Q: What does HSE06 give for LiHg2InSe2S2 [P-4, tetragonal] (2/2 superlattice)?
A: The calculated bandgap energy is 1.5 eV.

Task: estimate the r2SCAN0 result for ordered MgAgAs0.5P0.5 [P4mm, tetragonal] (1/1 superlattice).
Answer: calculated bandgap energy 0.9 eV

Task: estimate the v2-sregTM result for Ti6MoFe [Pm-3, cubic].
Answer: calculated bandgap energy 0.0 eV

Task: estimate the PBEsol+DMFT result for MnPd2Pt2Ni3 [I4mm] (1 + 1 superlattice).
Answer: calculated bandgap energy 0.0 eV